* Al3SiCP2N (#6), Pm atomic arrangement with 46% mixed pairs: r2SCAN meta-GGA energy relative to the Pm ordering with 62% unlike pairs 105.0 meV/atom
* SnGe3STeSe2 (#6), Pm atomic arrangement with 46% mixed pairs: DFT (PBEsol) (remark: doubtful: the cells may differ in a second way, such as a distortion that only some of them made, so their differences needn't come from the stated change) energy relative to the Pm ordering with 62% unlike pairs 12.30 meV/atom